First-principles data

Within ωB97M-V//ωB97X-D3(BJ), the breakup of the free WH⁺ molecular ion into atomic tungsten and H⁺ (remark: not checked against measurements; includes a large, rough spin-orbit shift; a ground state's spin is unsure) is found to have a reaction energy for dissociation at 0 K of 8.41 eV.

Within ωB97M-V//ωB97X-D3(BJ), the gas-phase dissociation GaMe2(OMe)⁻ → GaMe(OMe) + CH3⁻ (remark: not checked against measurements; the ion is at best metastable) is found to have a reaction energy for dissociation at 0 K of 3.11 eV.

the gas-phase process As(OH)3⁻ → As(OH)2⁻ + OH (parent anion made up of loosely bound fragments) was studied in ωB97M-V//ωB97X-D3(BJ) (remark: not checked against measurements), where its reaction energy for dissociation at 0 K equals 3.42 eV.

the gas-phase dissociation CF3CH2⁺ (rearranged) → CF3CH⁺ (rearranged) + H (parent molecule: 2,2,2-trifluoroethyl radical) was studied in ωB97M-V//ωB97X-D3(BJ) (remark: not checked against measurements), where its reaction energy for dissociation at 0 K equals 3.43 eV.

IrH(PF3)2⁻(g) → IrH(PF3)⁻(g) + PF3(g) was studied in ωB97M-V//ωB97X-D3(BJ) (remark: not checked against measurements; includes a large, rough spin-orbit shift), where its reaction energy for dissociation at 0 K equals 1.73 eV.

the gas-phase dissociation WCp2H2⁺ → WCpH2⁺ + Cp was studied in ωB97M-V//ωB97X-D3(BJ) (remark: not checked against measurements), where its reaction energy for dissociation at 0 K equals 6.21 eV.

Within ωB97M-V//ωB97X-D3(BJ), gas-phase Ta⁻ formation from Ta(NH2)⁻ by NH2 elimination (remark: not checked against measurements; an atom's spin-orbit lowering may be too small) is found to have a reaction energy for dissociation at 0 K of 4.24 eV.

Within ωB97M-V//ωB97X-D3(BJ), the gas-phase dissociation PEt2⁺ → PEt + C2H5⁺ (remark: not checked against measurements) is found to have a reaction energy for dissociation at 0 K of 3.56 eV.